1. (11-20)-oriented CaF2HfO2 surface (space group No. 160), 5.5 Å thick film: DFT (LDA) mean NN distance 2.038 Å, film thickness measured between the outermost atomic centers 6.661 Å, separation of the closest pair of atoms 1.912 Å
2. NbVN2 (space group P3m1), (11-20) surface, 7.8 Å film: DFT-PBE mean NN distance 1.910 Å, film thickness measured between the outermost atomic centers 6.535 Å, separation of the closest pair of atoms 1.830 Å
3. AuPd, (001) film, roughly 12 Å in thickness, a {111} face of the cubic parent, outermost palladium substituted with silver: DFT-PBEsol mean NN distance 2.792 Å, distance between the outermost atomic planes 9.390 Å, d_NN between a substituted site and the rest of the film 2.798 Å
4. (10-10)-oriented hexagonal zinc telluride surface (space group No. 186), 11.1 Å thick film: DFT-PBEsol mean NN distance 2.582 Å, film thickness measured between the outermost atomic centers 9.126 Å, separation of the closest pair of atoms 2.518 Å
5. (001)-oriented CoGeIrSi surface (space group No. 4), 9.5 Å thick film: DFT-PBE mean NN distance 2.366 Å, film thickness measured between the outermost atomic centers 8.954 Å, separation of the closest pair of atoms 2.260 Å
6. (11-20)-oriented CMoW surface (space group No. 156), 6.1 Å thick film: DFT-PBEsol mean NN distance 2.061 Å, film thickness measured between the outermost atomic centers 4.760 Å, separation of the closest pair of atoms 2.017 Å
7. CoMoS2Se2 (space group No. 8), sheet, 1 ML: rev-vdW-DF2 mean NN distance 2.342 Å, distance between the outermost atomic planes 3.215 Å, a 3.114 Å, lattice parameter b 5.769 Å
8. Heusler TiCo2Mn (space group Fm-3m), (110) surface, 6.2 Å film: DFT-PBE (remark: doubtful) mean NN distance 2.462 Å, film thickness measured between the outermost atomic centers 4.243 Å, separation of the closest pair of atoms 2.401 Å
9. Mo2P2O (space group R-3m), (0001) surface, 18.6 Å film: DFT (LDA) mean NN distance 2.048 Å, film thickness measured between the outermost atomic centers 17.07 Å, separation of the closest pair of atoms 1.738 Å
10. (110)-oriented B2CoFe3 surface (space group No. 42), 5.4 Å thick film: DFT-PBE mean NN distance 2.057 Å, film thickness measured between the outermost atomic centers 4.712 Å, separation of the closest pair of atoms 1.971 Å
11. In3Al2P3As2 (space group R3m), (11-20) surface, 6.1 Å film: DFT-PBEsol mean NN distance 2.445 Å, film thickness measured between the outermost atomic centers 4.884 Å, separation of the closest pair of atoms 2.323 Å
12. MoO6W (space group No. 6), sheet, 2 ML: rev-vdW-DF2 mean NN distance 1.787 Å, distance between the outermost atomic planes 13.56 Å, mean interlayer spacing ⟨d⟩ 7.208 Å
13. CuInO2 (copper indium oxide) (space group No. 160), (11-20) face, 3.4 Å thick film: DFT-PBEsol mean NN distance 1.934 Å, film thickness measured between the outermost atomic centers 2.138 Å, separation of the closest pair of atoms 1.846 Å
14. (100)-oriented GaIn4P5 surface (space group No. 44), 4.1 Å thick film: DFT-PBEsol mean NN distance 2.411 Å, film thickness measured between the outermost atomic centers 2.683 Å, separation of the closest pair of atoms 2.289 Å
15. Nb2O5 (space group Pmmn), (100) surface, 9.5 Å film: DFT-PBEsol mean NN distance 1.858 Å, film thickness measured between the outermost atomic centers 8.539 Å, separation of the closest pair of atoms 1.780 Å
16. (110)-oriented AgCdLi2 surface (space group No. 216), 4.6 Å thick film: DFT-PBEsol mean NN distance 2.781 Å, film thickness measured between the outermost atomic centers 3.213 Å, separation of the closest pair of atoms 2.751 Å
17. (010)-oriented As2GaIn2Sb surface (space group No. 8), 8.6 Å thick film: DFT-r2SCAN mean NN distance 2.548 Å, film thickness measured between the outermost atomic centers 7.349 Å, separation of the closest pair of atoms 2.424 Å
18. ZrB2 (zirconium diboride), (11-20) film, ~8 Å thick, outermost Zr replaced by Hf: DFT-PBEsol mean NN distance 2.006 Å, distance between the outermost atomic planes 6.380 Å, d_NN between a substituted site and the rest of the film 2.531 Å
19. geikielite (MgTiO3) (space group R-3), (11-20) surface, 7.6 Å film: DFT-PBEsol mean NN distance 1.879 Å, film thickness measured between the outermost atomic centers 6.906 Å, separation of the closest pair of atoms 1.742 Å
20. (010)-oriented CoSiV surface (space group No. 62), 5.3 Å thick film: DFT-PBEsol mean NN distance 2.269 Å, film thickness measured between the outermost atomic centers 3.950 Å, separation of the closest pair of atoms 2.197 Å
21. (010)-oriented GeN4Si2 surface (space group No. 11), 7.5 Å thick film: DFT-PBE mean NN distance 1.715 Å, film thickness measured between the outermost atomic centers 6.545 Å, separation of the closest pair of atoms 1.613 Å
22. (11-20)-oriented AlAsInSb surface (space group No. 160), 6.4 Å thick film: DFT-PBEsol mean NN distance 2.570 Å, film thickness measured between the outermost atomic centers 5.175 Å, separation of the closest pair of atoms 2.465 Å
23. (10-10)-oriented C2TiV surface (space group No. 166), 3.5 Å thick film: DFT-PBE mean NN distance 1.983 Å, film thickness measured between the outermost atomic centers 2.259 Å, separation of the closest pair of atoms 1.935 Å
24. Pd (palladium) (space group No. 225), (001) face, 15.5 Å thick film: DFT-PBEsol mean NN distance 2.732 Å, film thickness measured between the outermost atomic centers 13.52 Å, separation of the closest pair of atoms 2.722 Å
25. (10-10)-oriented CuNiTe2 surface (space group No. 164), 14.3 Å thick film: DFT-PBE mean NN distance 2.629 Å, film thickness measured between the outermost atomic centers 13.12 Å, separation of the closest pair of atoms 2.565 Å
26. (100)-oriented AgCo2Cu4 surface (space group No. 12), 5.3 Å thick film: DFT-PBE mean NN distance 2.475 Å, film thickness measured between the outermost atomic centers 4.581 Å, separation of the closest pair of atoms 2.243 Å
27. MgCdZnO3 (space group P3m1), (11-20) surface, 6.6 Å film: DFT-PBEsol mean NN distance 1.945 Å, film thickness measured between the outermost atomic centers 5.509 Å, separation of the closest pair of atoms 1.845 Å
28. (101)-oriented LaMn2Si2 surface (space group No. 139), 11.3 Å thick film: DFT-PBE mean NN distance 2.503 Å, film thickness measured between the outermost atomic centers 10.19 Å, separation of the closest pair of atoms 2.322 Å
29. (100)-oriented Al2Ga3P5 surface (space group No. 119), 7.8 Å thick film: DFT-PBE mean NN distance 2.354 Å, film thickness measured between the outermost atomic centers 6.318 Å, separation of the closest pair of atoms 2.335 Å
30. (11-20)-oriented α-molybdenum diboride surface, 10.6 Å thick film: DFT-r2SCAN mean NN distance 1.944 Å, film thickness measured between the outermost atomic centers 9.201 Å, separation of the closest pair of atoms 1.686 Å
31. (100)-oriented Co6Ir surface (space group No. 12), 12.4 Å thick film: DFT-PBEsol mean NN distance 2.420 Å, film thickness measured between the outermost atomic centers 11.64 Å, separation of the closest pair of atoms 2.352 Å
32. (110)-oriented B2 nickel monoaluminide surface (space group No. 221), 14.2 Å thick film: DFT-PBEsol mean NN distance 2.451 Å, film thickness measured between the outermost atomic centers 12.32 Å, separation of the closest pair of atoms 2.392 Å